First-principles data

## CuAu-ordered Ga0.5Al0.5N
PBE results
volume: 11.2 Å³/atom

## SnSi4Ge5 in Cm, B substituting for Si (site 3 of 4), 1 in 12
MACE-MPA-0 (machine-learned potential) results
substitution energy: 1.08 eV

## Al1 Cd1 Cr1 S4 in Imma, orthorhombic
WC results
net moment: 0.43 μB/atom

## S2 Se3 Te3 Ti4 in P3m1, trigonal, Br dopant on a Te site (site 3 of 3), on 1 of 9 sublattice sites
LDA results
remark: doubtful: it includes the strain energy of another functional's geometry
substitution energy: -1.49 eV

## WFe2B3 in Amm2, neutral B vacancy (site 2 of 4), 36-atom cell
r²SCAN results
density of states within about 0.4 eV of the Fermi level: 0.443 states/eV per atom
spin polarisation near the Fermi level: -20.10 %
net spin moment of the cell: 25.45 μB
largest spin moment on one atom: 2.190 μB

## rhombohedral graphite (carbon), 2D sheet, 1-layer
r2SCAN+rVV10 results
cleavage energy: 0.39 J/m2

## hexagonal titanium diboride, neutral C interstitial defect, 24 atoms per supercell
r²SCAN results
density of states within about 0.4 eV of the Fermi level: 0.174 states/eV per atom

## As1 Mg3 P1 in Pmm2, orthorhombic
PBE+D3(BJ) results
theoretical band gap: 1.11 eV

## Au1 Ge2 Pt1 Zn2 in R3m, rhombohedral, Si dopant on a Ge site (next to 1 Au, 3 Pt and 6 Zn), on 1 of 8 sublattice sites
PBEsol results
lattice constant a: 4.195 Å
lattice constant c: 20.98 Å
mean distance from the doped site to its 10 nearest neighbours: 2.787 Å
change in volume per atom: -0.770 %

## C1 Mo1 Ti1 in P3m1, trigonal
PBE results
volume: 12.7 Å³/atom

## ZrTiN2I2 in Pmm2, sheet, 2 layers
PBE+D3(BJ) results
remark: doubtful
ionization energy: 5.30 eV

## sulvanite-type copper tantalum sulfide in P-43m, cubic, Ni dopant on a Cu site, on 1 of 12 sublattice sites
PBE results
remark: doubtful: it includes the strain energy of another functional's geometry
substitution energy: 0.49 eV

## Al4 Co1 Cu1 in I422, tetragonal
optB88-vdW results
density of states within about 0.4 eV of the Fermi level: 0.497 states/eV per atom

## α-Ga4GeO8 in C2/m, neutral H interstitial, 26-atom cell, from the pure elements
PBE results
remark: doubtful: it includes the strain energy of another functional's geometry
defect formation energy: 1.21 eV

## ScAuGe in F-43m
r²SCAN results
bulk modulus: 108 GPa

## α-germanium nitride, neutral vacancy on the Ge sublattice (site 1 of 2), 28 atoms per supercell
PBE results
net spin moment of the cell: 4 μB
largest spin moment on one atom: 0.323 μB

## Cd1 Cu1 Mg2 O6 Zn2 in Cm, monoclinic
PBE results
mean distance from Zn to its 4 nearest neighbours: 2.010 Å
mean distance from Cu to its 4 nearest neighbours: 1.998 Å

## As1 In2 N1 in R3m, rhombohedral, (11-20) slab, 7.7 Å thin film
WC results
ionization energy: 4.74 eV

## Ir1 La1 Si3 in I4mm, tetragonal, neutral Ir on the Si site (5-fold site), 25-atom supercell, referenced to the pure elements
rSCAN results
remark: doubtful: it includes the strain energy of another functional's geometry
defect formation energy: -0.37 eV

## TaGe2 (tantalum digermanide), thin film exposing the (0001) face, ~9 Å thick, outermost Ge replaced by Si
PBEsol results
work function: 4.41 eV

## Ge1 Ni1 Pt1 Si1 in P21/m, monoclinic
PET-OMat-S (machine-learned potential) results
bulk modulus: 142 GPa

## In3 P2 Sb1 in I-4m2, tetragonal, (100) slab, 4.3 Å thin film
PBE results
remark: doubtful: it includes the strain energy of another functional's geometry
surface energy: 0.37 J/m2

## L12 Fe3Pd, (111) slab, 6.5 Å thin film
PBE results
mean distance to the nearest neighbour: 2.599 Å
distance between the film's outermost nuclei: 4.387 Å
shortest distance between two atoms: 2.583 Å

## GaNbO4 (gallium niobate) in C2/m, monoclinic, (110) slab, 7.2 Å thin film
PBEsol results
electron affinity: 3.81 eV

## Co3 Ge4 Pd1 in C2/m, monoclinic, (100) slab, 11.6 Å thin film
PBE results
density of states within about 0.2 eV of the Fermi level: 0.743 states/eV per atom

## Ga1 In1 O3 in R3c, rhombohedral, neutral vacancy on the Ga sublattice, 40 atoms per supercell
LDA results
theoretical widest gap near the Fermi level: 1.495 eV
theoretical gap between filled and empty levels: 0.000 eV
observed: undoped Ga1 In1 O3 (β-Ga2O3 type, C2/m): band gap = 3.3 eV (approximate)

## Hf1 N3 Zr2 in P-3m1, trigonal, neutral Zr on the Hf site, 24 atoms per supercell
AM05 results
density of states within about 0.4 eV of the Fermi level: 0.296 states/eV per atom

## B20 manganese monosilicide, neutral vacancy on the Si sublattice, 32 atoms per supercell
PBEsol results
density of states within about 0.4 eV of the Fermi level: 0.804 states/eV per atom
spin polarisation near the Fermi level: -17.29 %
net spin moment of the cell: 17.16 μB
largest spin moment on one atom: 1.788 μB

## ZrP2 (zirconium diphosphide) in Pnma, orthorhombic, (010) slab, 5.2 Å thin film
PBEsol results
surface energy: 1.46 J/m2

## CrB2 (chromium diboride), thin film exposing the (11-20) face, ~7 Å thick, outermost Cr replaced by W
LDA results
theoretical band gap: 0.00 eV

## ordered Cd0.5Zn0.5O in P3m1, trigonal, N dopant on an O site (next to 3 Cd and 1 Zn), with 12.5% nitrogen and -2.4% equibiaxial strain parallel to (0001) in the ordered crystal's frame
PBE results
remark: doubtful
net spin moment of the cell: 1.031 μB
largest spin moment on one atom: 0.665 μB

## tetragonal lanthanum dicarbide in I4/mmm, tetragonal, (001) slab, 6.5 Å thin film
PBEsol results
surface energy: 0.88 J/m2